Computed values

crystal, space group, system, method, result, lab value
Sr-Au-Al compound SrAuAl, #187, -, r2SCAN, theoretical density 6.66 g/cm^3; energy relative to competing phases 48 meV per atom; cohesive energy of the solid 3.57 eV atom⁻¹; Fermi-level density of states 0.58 per eV per atom, -
indium aluminum oxide (InAlO₃), #15, -, r2SCAN, theoretical density 5.37 g/cm^3; energy relative to competing phases 30 meV per atom; cohesive energy of the solid 5.45 eV atom⁻¹, -
vanadium tungsten sulfide (V₅W₄S), #63, -, r2SCAN, theoretical density 11.90 g/cm^3; energy relative to competing phases 59 meV per atom; cohesive energy of the solid 6.09 eV atom⁻¹; Fermi-level density of states 0.69 per eV per atom, -
rubidium lead telluride (Rb₂PbTe₂), #72, -, r2SCAN, theoretical density 4.46 g/cm^3; energy relative to competing phases 22 meV per atom; cohesive energy of the solid 2.70 eV atom⁻¹, -
cubic Laves phase Co₂Y, -, non-spin-polarized, r2SCAN, theoretical density 7.84 g/cm^3; cohesive energy of the solid 4.44 eV atom⁻¹; Fermi-level density of states 0.962 per eV per atom, -
Ba2PdTiO6, Fm-3m, -, r²SCAN+rVV10, theoretical density 6.87 g/cm^3; energy relative to competing phases 27 meV per atom; cohesive energy of the solid 5.67 eV atom⁻¹, -
Sr9In2As6Te3, C2/m, -, r²SCAN+rVV10, theoretical density 4.74 g/cm^3; energy relative to competing phases 64 meV per atom; cohesive energy of the solid 3.82 eV atom⁻¹, -
Ca₃OBr₆, #147, -, r²SCAN+rVV10, theoretical density 3.42 g/cm^3; energy relative to competing phases 8 meV per atom; cohesive energy of the solid 3.89 eV atom⁻¹, -
TiTaS4, Cc, -, rev-vdW-DF2, theoretical density 5.03 g/cm^3; energy relative to competing phases 44 meV per atom; Fermi-level density of states 0.35 per eV per atom, -
Th-Bi compound Th₅Bi₃, #193, -, r²SCAN+rVV10, theoretical density 11.68 g/cm^3; energy relative to competing phases 78 meV per atom; cohesive energy of the solid 5.45 eV atom⁻¹; Fermi-level density of states 1.20 per eV per atom, -
tantalum disilicide, #70, -, r2SCAN, theoretical density 9.02 g/cm^3; energy relative to competing phases 32 meV per atom; cohesive energy of the solid 6.19 eV atom⁻¹; Fermi-level density of states 0.23 per eV per atom, "TaSi2 (C40, P6222): density 9140 kg/m³"
potassium lanthanum indium telluride (K₂La₅In₂Te₆), #164, -, r²SCAN+rVV10, theoretical density 5.55 g/cm^3; energy relative to competing phases -14 meV per atom; cohesive energy of the solid 4.46 eV atom⁻¹; Fermi-level density of states 0.14 per eV per atom, -